First-principles data

At the HSEsol level, the (110) surface plane of Hf-Ta-Ir compound HfTa4Ir5 [P4/mmm, No. 123] (4.1 Å slab) (remark: doubtful: it includes the strain energy of another functional's geometry) shows a surface energy of 3.0 J/m2.

According to PBE0@PBE, a sheet of BiSbTe3 has an electron affinity of 4.0 eV.